Simulation summary

[r2SCAN-D4/SMD//B3LYP-D4] aqueous-phase process Si(NH2)(OSiH3)2(NHSiH3) + H3PO4 → SiH3(NH2) + Si(NH2)(OSiH3)2(OP(O)(OH)2), non-ionized species at 1 mol·L⁻¹ in pure water, solvent not modeled explicitly (remark: checked against only a few measurements): Gibbs energy of reaction at 25 °C = -45.0 kJ/mol
[PBEsol ΔSCF on HSE06 geometries] SiO2 on relaxed Si0.75Ge0.25(001), Si atom (bonded to 3 Si at 2.36 to 2.37 Å and 1 Ge at 2.39 Å; 8.8 Å into the Si0.75Ge0.25 from the interface) in a stack (remark: atoms' shifts narrowly missed their lab check; one small model of the interface; the alloy is an ordered stand-in; the frozen core made Si's shifts 12% too large in test molecules): core-level Si 2p binding-energy shift (relative to the mean line inside the Si0.75Ge0.25) = 0.00 eV, initial-state part of the Si 2p shift (relative to the mean line inside the Si0.75Ge0.25) = 0.00 eV, final-state (screening) part of the Si 2p shift (relative to the mean line inside the Si0.75Ge0.25) = 0.00 eV
[r2SCAN+rVV10] P42/nmc-phase HfO2 with 6.25% Sc cation substitution, charge-compensated by vacancies on 1.56% of O sites, plus uncompensated vacancies on another 1.56% of O sites, fully relaxed, single Hf30Sc2O62 SQS (remark: the tetragonal cell is distorted, and is tetragonal only on average): mean Bader charge of Sc = 1.98 e, mean Bader charge of Hf = 2.70 e, mean Bader charge of O = -1.37 e
[HSE] α-GeSe, antimony replacing germanium (Sb_Ge) (remark: this method missed its lab check): highest stable charge = 1 e, lowest stable charge = -1 e
[GGA-PBEsol] SrTiO3–LaScO3 perovskite superlattice with (110) orientation, repeat unit of 1 then 1 cation layers, unstressed, symmetry P21, pseudocubic cell with b ≥ a (remark: the same calculation in PBEsol on the r2SCAN+rVV10 structure missed its lab check): optical permittivity along a = 5.32, optical permittivity along b = 5.46, optical permittivity along c = 5.28
[PBEsol ΔSCF on r2SCAN+rVV10 geometries] amorphous Si3N4 with 4.3 NH2 and 4.3 NH per nm², O atom (in C6O6W; bonded to C; 5.4 Å above the adsorbate-free surface's top heavy atom) of reacted W(CO)6 (inserted into a surface Si-N bond), coverage 0.86 per nm² (remark: its lab check passed, but had no case like this; one small patch, and a learned potential made the glass; the surface is metastable, as it has a lower form; other products may be lower): core-level O 1s binding energy (from the vacuum level of the adsorbate-free surface, calibrated to one measured line) = 536.32 eV
[PBE0-D3(BJ)//ωB97X-D3(BJ)] the gas-phase ion-pair formation e⁻ + AlMe2(dmae) → AlMe(dmae)⁺ + CH3⁻ + e⁻, dmae: 2-dimethylaminoethoxo (remark: not checked against measurements): thermochemical threshold energy at 0 K = 8.56 eV
[HSE] interstitial O atom in the vicinity of the a-HfO2/a-InGaZnO4 interface, 1.8 Å into the amorphous HfO2 from interface 1, bonded to 3 Hf at charge +2, bonded to 1 Ga + 2 Hf + 1 In at charge -2 (remark: one site in one model; the defect moves or rebonds away from this site; this method missed its lab check): isotropic O-17 hyperfine coupling of the atom with the most spin (charge state -1) = -60.7 MHz
[r2SCAN+rVV10//rev-vdW-DF2] Ru(C2H5)Cp(CO) adsorbed on Ru(10-11) (remark: the same calculation in rev-vdW-DF2 missed its lab check; a bond is so stretched that an adsorbate may be little more than its pieces): formation energy (against Ru(s), CH4(g), H2O(g) and H2(g)) = 6.39 eV
[r²SCAN] molybdenum phosphide (MoP) in P-6m2, freestanding (10-10) thin film (t = 0.56 nm), asymmetric slab of 4 atomic layers, P-terminated top surface: relaxed interlayer spacing (layers 1 and 2 from the top) = 1.026 Å, relaxed interlayer spacing (layers 2 and 3 from the top) = 1.857 Å, relaxed interlayer spacing (layers 3 and 4 from the top) = 0.674 Å
[r2SCAN molecular dynamics] (2×1)-reconstructed Si0.5Ge0.5(100) surface with every dimer atom capped by a single Cl, recoil ejection of GeCl from the surface, kick along the outward normal to the group GeCl as a whole, which has 2 Ge-Ge and 1 Ge-Si bonds to the surface and whose Ge lies 2.05 Å below the highest atom, 1.22 nm² cell at 0 K, one trajectory after a recoil of 7.011 eV: kinetic energy of the GeCl along the normal (at 171.98 fs) = 0.77 eV, kinetic energy of the GeCl along the normal (at 215.7 fs) = 0.56 eV
[ωB97M-V//ωB97X-D3(BJ)] gaseous SrBr2, name: strontium dibromide: Br 4p share of the orbital emptied by vertical ionization = 97 %, root-mean-square radius of the orbital emptied by vertical ionization = 3.0 Å
[CCSD(T)-corrected RPA+rSE//r2SCAN+rVV10] SiH4 adsorbate on a (111) diamond face whose top carbon atoms each carry one hydrogen atom, 1.14 intact molecules per nm² (remark: not checked against measurements): adsorption energy (negative if bound) = -0.15 eV
[HSE] sapphire (Al2O3), defect pair of carbon replacing oxygen and a missing oxygen atom (C_O–v_O), minimum-energy configuration at every charge state (remark: not checked against measurements): change in formation energy at a hydrostatic volume change of -1.5% (charge 0) = 193 meV, change in formation energy at a hydrostatic volume change of +1.5% (charge 0) = -201 meV, change in formation energy at -2% biaxial strain in the (001) plane (charge 0) = 193 meV, change in formation energy at +2% biaxial strain in the (001) plane (charge 0) = -323 meV, change in formation energy at -1% strain under uniaxial stress along [100] in the most favourable orientation (charge 0) = -39 meV, change in formation energy at +1% strain under uniaxial stress along [100] in the most favourable orientation (charge 0) = -142 meV
[transition-state theory on optB88-vdW//r2SCAN+rVV10] amorphous SiO2 with 4.1 OH per nm², tricarbonyl(2,3-dimethylbutadiene)ruthenium adsorbed on a full inhibitor layer of (dimethylamino)trimethylsilane (bound by SiMe3(NMe2) + H* → SiC3H9* + C2H7N; 2.8 per nm²), 1.45 nm² cell (remark: not checked against measurements; one patch of a glass that a learned potential made; the slab has a lower form; with estimated vibrations): log10 of the rate constant of molecular desorption in s⁻¹ (150 °C) = 10.6, log10 of the rate constant of molecular desorption in s⁻¹ (250 °C) = 12.1, log10 of the rate constant of molecular desorption in s⁻¹ (350 °C) = 13.1
[a collision-limit estimate on PBE0-D3(BJ)] gas-phase reaction YCp3(OMe2) → YCp3 + Me2O (remark: not checked against measurements; at the collision or kT/h limit): log10 of an upper bound on the high-pressure rate constant in s⁻¹ (200 °C) = 13.0, log10 of an upper bound on the high-pressure rate constant in s⁻¹ (300 °C) = 13.1
[PBEsol ΔSCF on r2SCAN+rVV10 geometries] clean RuAl(110), C atom (bonded to 3 H and C; one of 2 alike) of intact adsorbed ZnEt2, surface coverage 1.00 nm⁻² (remark: not checked against measurements; at best metastable, as a reacted form is lower): core-level C 1s binding-energy shift (relative to C bonded to 3 H and C in gaseous ZnEt2, after adding the adsorbate-free surface's work function) = -1.24 eV
[r²SCAN] InGaZnO4 quenched into the amorphous state at 3 K ps⁻¹, O atom (bonded to 1 In, 1 Ga and 2 Zn; 2.50 Å from the defect) at an O vacancy holding one H (charge +1; as H on metal; the missing O was bonded to 2 Ga and 1 Zn; nearest metals Ga at 1.7 Å, Zn at 1.8 Å, Ga at 2.1 Å, Zn at 3.6 Å and In at 3.6 Å) (remark: not checked against measurements; a learned potential made the glass; includes a lasting rearrangement of the glass; without the cell's charged background, about 0.2 eV higher per unit of positive charge; with the core hole its sign may differ): initial-state O 1s binding-energy shift (relative to its element's mean in the defect-free film) = -0.04 eV, initial-state O 1s binding-energy shift (relative to the same atom without the defect) = 0.23 eV
[rev-vdW-DF2] the reaction CH3C(O)O* → CH2C(O)O* + H* on Mo(110): C-H distance in the transition state (breaking bond) = 1.49 Å, magnitude of the transition state's imaginary frequency (rigid slab) = 1014 cm-1, net Bader charge on the adsorbate in the transition state = -1.41 e, zero-point correction to the forward barrier = -0.16 eV
[optB88-vdW//rev-vdW-DF2] HN(CH3)2/ε-TaN(10-11) (N-terminated surface) (remark: the same calculation in rev-vdW-DF2 missed its lab check): adsorption energy (negative if bound) = -2.00 eV, formation energy (against CH4(g), NH3(g) and H2(g)) = -0.13 eV
[HSE06 ΔSCF on r2SCAN+rVV10 geometries] HfO2(-111) (monoclinic, hydroxylated, 2.3 terminal OH nm⁻² + 2.3 bridging OH nm⁻²), C atom (bonded to O and Ru; one of 3 alike) of intact adsorbed tricarbonyl(2,3-dimethylbutadiene)ruthenium, surface coverage 0.76 nm⁻² (remark: not checked against measurements; less sure, as electrons probably drifted into a level that the hole pulls down): core-level C 1s binding-energy shift (relative to C bonded to O and Ru in gaseous Ru(dmbd)(CO)3) = 0.00 eV
[HSE06 on r2SCAN geometries] amorphous mixed oxide of indium, gallium and zinc in the atomic proportions 3:1:2, Zn atom (bonded to 4 O; 3.57 Å from the defect) at an O vacancy holding one H (charge +1; as H on metal; the missing O was bonded to 3 In and 1 Ga; nearest metals In at 2.0 Å, In at 2.2 Å, In at 2.3 Å, Ga at 2.8 Å and Zn at 3.2 Å) (remark: such values missed their lab check; a learned potential made the glass): quadrupole coupling C_Q of ⁶⁷Zn = -13.2 MHz
[PBEsol + non-self-consistent spin-orbit coupling on rescaled r2SCAN geometries] ruthenium silicide (Ru2Si) in Pnma, freestanding (100) thin film (t = 0.44 nm), 10-atomic-layer slab, both surfaces Ru-terminated, unrelaxed spacing of 0.18 Å to the subsurface Si layer, T = 300 K, transport along [010] (remark: not checked against measurements; functionals differ widely on its moments): ballistic conductance per width = 5.64 G₀/nm, ballistic conductance per cross-sectional area = 0.999 ×10¹⁵ S/m², ratio to the bulk's ballistic conductance per area = 1.37, ratio to the bulk's conductivity (at the same constant relaxation time) = 0.967
[transition-state theory on rev-vdW-DF2//r2SCAN+rVV10] W(110) (clean surface), tetrakis(ethylmethylamido)hafnium adsorbed on a full inhibitor layer of butanethiol (bound by BuSH → C4H9* + S* + ½ H2; 2.7 per nm²), lateral cell area: 1.48 nm² (remark: not checked against measurements; its electronic state is in doubt; with estimated vibrations): Arrhenius activation energy of molecular desorption (250 °C) = 0.86 eV, log10 of the rate constant of molecular desorption in s⁻¹ (150 °C) = 10.2, log10 of the rate constant of molecular desorption in s⁻¹ (250 °C) = 12.2
[r2SCAN+rVV10] 5-atom Ag nucleus on a Pt(111) substrate, lowest in energy among the heaped or upright isomers (remark: the program warned about an electronic state): shortest Ag-Ag distance within the cluster = 2.75 Å, shortest distance to a surface Pt atom = 2.73 Å, net Bader charge on the cluster = 0.84 e, net Hirshfeld spin moment on the cluster = 0.0 μB, adhesion energy against the free cluster frozen in this shape (positive if bound) = 9.08 eV
[r2SCAN+rVV10] 4-layer stack of H-MoTe2 in AbA BcB AbA BcB stacking, bottom-up stacking notation, uppercase anions (remark: not checked against measurements): mean electrostatic potential at layer 2's atoms minus layer 1's (from the bottom) = -41.8 mV, electron transfer upward from layer 1 to layer 2 = 1.44 ×10¹² cm⁻², mean electrostatic potential at layer 3's atoms minus layer 2's (from the bottom) = 47.7 mV, electron transfer upward from layer 2 to layer 3 = -1.57 ×10¹² cm⁻², mean electrostatic potential at layer 4's atoms minus layer 3's (from the bottom) = -55.0 mV, electron transfer upward from layer 3 to layer 4 = 1.64 ×10¹² cm⁻²
[ωB97M-V/C-PCM//B3LYP-D4] Si–Si bond rupture in aqueous medium with OH⁻ as the etching species (silicon represented by the cluster SiH2(OH)–SiF3), 3 additional explicit water molecules, 1 M etchant, associative mechanism (remark: this method missed its lab check): Gibbs energy of the product complex relative to the separated reactants (25 °C) = -115.0 kJ/mol
[LAK on r2SCAN geometries] In2O3 with an amorphous structure, In atom (neighbours O at 2.06, 2.11, 2.14 and 2.17 Å; H at 1.88 Å; nearest metal In at 3.17 Å; 1.88 Å from the defect) at an O vacancy holding two H (charge +2; as one H on metal and a hydroxyl; the missing O was bonded to 4 In; nearest metals In at 2.1 Å, In at 2.5 Å, In at 2.8 Å, In at 2.9 Å and In at 3.5 Å) (remark: such values missed their lab check, which had only other elements; a learned potential made the glass): quadrupole coupling C_Q of ¹¹⁵In = 265 MHz, field-gradient asymmetry η = 0.76
[RPBE//rev-vdW-DF2] NiSi in Pnma, (102) surface, outer planes as cut: Ni/Ni/Si/Ni at depths of 0.0/0.6/1.2/1.3 Å, axes: 5.2 × 3.4 × 5.6 Å (remark: not checked against measurements): work function = 4.0 eV [measured: NiSi (Pnma): work function 4.82 eV]
[r2SCAN+rVV10] N/Ge(100), coverage 12.5 N nm⁻², adsorbed on the clean p(2×2) buckled-dimer reconstruction, lateral cell area of 1.28 nm² (remark: a rebuilt layer, which a real surface needn't reach; this method missed its lab check on level shifts): shift of the vacuum level from the unmodified surface (against the potential deep in the slab) = 0.12 eV
[r2SCAN+rVV10] H-Si(110) surface, reaction SiH3CH3(g) + H* → SiH2CH3* + H2(g) (exchange with a surface group; the molecule's Si atom gives one of its own H atoms to the leaving group, and takes the surface's) at a surface Si atom, periodic cell with a 1.25 nm² cross section: change in the cell's outward dipole (at the transition state, from the surface before the step) = 0.09 e Å, change in the cell's outward dipole (after the step, with any gaseous product gone, from the surface before the step) = 0.09 e Å
[HSE] monoclinic HfO2, space group P21/c, with La on 3.12% and Ta on 3.12% of cation sites, fully relaxed, single Hf30LaTaO64 SQS: mean static permittivity (at fixed strain) = 17.7, lowest principal static permittivity (at fixed strain) = 14.8, middle principal static permittivity (at fixed strain) = 18.3, highest principal static permittivity (at fixed strain) = 20.2